First-principles data

DFT-PBEsol gives w-GaN:B with B at 8.33% of cation sites ((0001) film, -2% biaxial strain, one Ga44B4N48 SQS) (remark: not checked against measurements) a piezoelectric coupling coefficient kt^2 of 0.2 %.
DFT (LDA) gives GaN (wurtzite), Mg content 25% and Ge content 25% of cation sites (zero stress, one Ga24Mg12Ge12N48 special quasirandom structure (SQS)) (remark: not checked against measurements) a piezoelectric coupling coefficient kt^2 of 3.0 %.
DFT-HSE06 gives wurtzite AlN with In on 16.7% of the cation sites, with the dopants filling whole columns along c (stress-free, Al40In8N48 cell) (remark: the same calculation in r2SCAN+rVV10 missed its lab check) a piezoelectric coupling coefficient kt^2 of 6.1 %.
r2SCAN+rVV10 gives AlN (wurtzite), Ca content 25% and Hf content 25% of cation sites (zero stress, one Al24Ca12Hf12N48 special quasirandom structure (SQS)) (remark: this method missed its lab check) a piezoelectric coupling coefficient kt^2 of 26.3 %.
DFT-r2SCAN gives w-Al0.67Sc0.33N:Lu with Lu at 12.5% of cation sites (zero stress, one Al26Sc16Lu6N48 special quasirandom structure (SQS)) (remark: the same calculation in r2SCAN+rVV10 missed its lab check) a piezoelectric coupling coefficient kt^2 of 26.1 %.
r2SCAN+rVV10 predicts that AlN (wurtzite), Zn content 16.7% and Zr content 16.7% of cation sites ((0001) film, +2% biaxial strain, one Al32Zn8Zr8N48 SQS) (remark: this method missed its lab check) has a piezoelectric coupling coefficient kt^2 of 19.1 %.
DFT-r2SCAN predicts that AlN (wurtzite), In content 4.17% and Lu content 4.17% of cation sites (zero stress, one Al44In2Lu2N48 special quasirandom structure (SQS)) (remark: the same calculation in r2SCAN+rVV10 missed its lab check) has a piezoelectric coupling coefficient kt^2 of 7.1 %.
DFT-r2SCAN gives Si-substituted wurtzite AlN (cation-site fraction 18.8%) with compensating cation vacancies (cation-site fraction 6.25%) (zero stress, one Al36Si9N48 special quasirandom structure (SQS)) (remark: the same calculation in r2SCAN+rVV10 missed its lab check) a piezoelectric coupling coefficient kt^2 of 6.5 %.
DFT (LDA) predicts that wurtzite Ga0.75Sc0.25N with La on 16.7% of the cation sites (stress-free, one quasi-random Ga28Sc12La8N48 cell) (remark: not checked against measurements) has a piezoelectric coupling coefficient kt^2 of 9.5 %.
DFT-PBEsol predicts that wurtzite GaN with Be on 8.33% of the cation sites and O on 8.33% of the anion sites (zero stress, one Ga44Be4N44O4 special quasirandom structure (SQS)) (remark: not checked against measurements) has a piezoelectric coupling coefficient kt^2 of 1.6 %.
DFT-HSE06 gives Al0.83Sc0.17N (wurtzite), O content 12.5% of anion sites, compensating cation vacancies 4.17% of cation sites (zero stress, one Al38Sc8N42O6 special quasirandom structure (SQS)) (remark: the same calculation in r2SCAN+rVV10 missed its lab check) a piezoelectric coupling coefficient kt^2 of 16.0 %.
DFT (LDA) gives w-Al0.67Sc0.33N:Ga with Ga at 8.33% of cation sites ((0001) film, +2% biaxial strain, one Al28Sc16Ga4N48 SQS) (remark: the same calculation in r2SCAN+rVV10 missed its lab check) a piezoelectric coupling coefficient kt^2 of 38.7 %.
DFT-r2SCAN predicts that GaN (wurtzite), Zn content 4.17% and Sn content 4.17% of cation sites (zero stress, one Ga44Zn2Sn2N48 special quasirandom structure (SQS)) (remark: not checked against measurements) has a piezoelectric coupling coefficient kt^2 of 1.6 %.
DFT-PBEsol gives La-substituted wurtzite ZnO (cation-site fraction 8.33%) with compensating cation vacancies (cation-site fraction 4.17%) (zero stress, one Zn42La4O48 special quasirandom structure (SQS)) (remark: not checked against measurements) a piezoelectric coupling coefficient kt^2 of 6.5 %.
DFT-HSE06 gives w-Al0.67Sc0.33N:In with In at 8.33% of cation sites (zero stress, one Al28Sc16In4N48 special quasirandom structure (SQS)) (remark: the same calculation in r2SCAN+rVV10 missed its lab check) a piezoelectric coupling coefficient kt^2 of 18.5 %.
DFT-PBEsol gives GaN (wurtzite), Mg content 16.7% and Hf content 16.7% of cation sites ((0001) film, -2% biaxial strain, one Ga32Mg8Hf8N48 SQS) (remark: not checked against measurements) a piezoelectric coupling coefficient kt^2 of 3.3 %.
DFT-r2SCAN gives w-GaN:La with La at 33.3% of cation sites (zero stress, one Ga32La16N48 special quasirandom structure (SQS)) (remark: not checked against measurements) a piezoelectric coupling coefficient kt^2 of 2.4 %.
DFT (LDA) predicts that Al0.83Sc0.17N (wurtzite), O content 6.25% of anion sites, compensating cation vacancies 2.08% of cation sites (zero stress, one Al39Sc8N45O3 special quasirandom structure (SQS)) (remark: the same calculation in r2SCAN+rVV10 missed its lab check) has a piezoelectric coupling coefficient kt^2 of 17.0 %.
DFT-PBEsol gives wurtzite ZnO ((0001) film at +1% biaxial strain) (remark: not checked against measurements) a piezoelectric coupling coefficient kt^2 of 8.9 %.
DFT (LDA) gives w-Al0.67Sc0.33N:Y with Y at 12.5% of cation sites (zero stress, one Al26Sc16Y6N48 special quasirandom structure (SQS)) (remark: the same calculation in r2SCAN+rVV10 missed its lab check) a piezoelectric coupling coefficient kt^2 of 29.9 %.
DFT-PBEsol predicts that w-GaN:Lu with Lu at 8.33% of cation sites ((0001) film, -1% biaxial strain, one Ga44Lu4N48 SQS) (remark: not checked against measurements) has a piezoelectric coupling coefficient kt^2 of 1.8 %.
r2SCAN+rVV10 predicts that wurtzite AlN with Mg on 25% of the cation sites and Zr on 25% of the cation sites, with the dopants filling whole columns along c (stress-free, Al24Mg12Zr12N48 cell) (remark: this method missed its lab check) has a piezoelectric coupling coefficient kt^2 of 20.3 %.
r2SCAN+rVV10 predicts that wurtzite Al0.67Sc0.33N with Ge on 18.8% of the cation sites and compensating vacancies on 6.25% of the cation sites (stress-free, one quasi-random Al20Sc16Ge9N48 cell) (remark: this method missed its lab check) has a piezoelectric coupling coefficient kt^2 of 18.8 %.
r2SCAN+rVV10 predicts that w-Al0.75Sc0.25N:Ga with Ga at 16.7% of cation sites ((0001) film, -3% biaxial strain, one Al28Sc12Ga8N48 SQS) (remark: this method missed its lab check) has a piezoelectric coupling coefficient kt^2 of 4.3 %.
DFT-r2SCAN gives AlN (wurtzite), Ca content 25% and Ta content 12.5% of cation sites (zero stress, one Al30Ca12Ta6N48 special quasirandom structure (SQS)) (remark: the same calculation in r2SCAN+rVV10 missed its lab check) a piezoelectric coupling coefficient kt^2 of 19.7 %.
DFT (LDA) predicts that AlN (wurtzite), Ca content 16.7% and Ta content 8.33% of cation sites (zero stress, one Al36Ca8Ta4N48 special quasirandom structure (SQS)) (remark: the same calculation in r2SCAN+rVV10 missed its lab check) has a piezoelectric coupling coefficient kt^2 of 12.4 %.
DFT (LDA) gives AlN (wurtzite), Mg content 4.17% and Sn content 4.17% of cation sites (zero stress, one Al44Mg2Sn2N48 special quasirandom structure (SQS)) (remark: the same calculation in r2SCAN+rVV10 missed its lab check) a piezoelectric coupling coefficient kt^2 of 8.3 %.
DFT (LDA) predicts that w-GaN:Yb with Yb at 33.3% of cation sites (zero stress, one Ga32Yb16N48 special quasirandom structure (SQS)) (remark: not checked against measurements) has a piezoelectric coupling coefficient kt^2 of 12.0 %.
DFT-r2SCAN gives wurtzite GaN with Mg on 8.33% of the cation sites and O on 8.33% of the anion sites (stress-free, one quasi-random Ga44Mg4N44O4 cell) (remark: not checked against measurements) a piezoelectric coupling coefficient kt^2 of 1.9 %.
DFT-HSE06 gives w-GaN:La with La at 8.33% of cation sites (zero stress, one Ga44La4N48 special quasirandom structure (SQS)) (remark: not checked against measurements) a piezoelectric coupling coefficient kt^2 of 2.2 %.
DFT (LDA) predicts that AlN (wurtzite), In content 8.33% and La content 8.33% of cation sites (zero stress, one Al40In4La4N48 special quasirandom structure (SQS)) (remark: the same calculation in r2SCAN+rVV10 missed its lab check) has a piezoelectric coupling coefficient kt^2 of 7.1 %.
DFT (LDA) predicts that wurtzite AlN with B on 16.7% of the cation sites, with the dopants filling adjacent basal planes in turn (stress-free, Al40B8N48 cell) (remark: the same calculation in r2SCAN+rVV10 missed its lab check) has a piezoelectric coupling coefficient kt^2 of 8.2 %.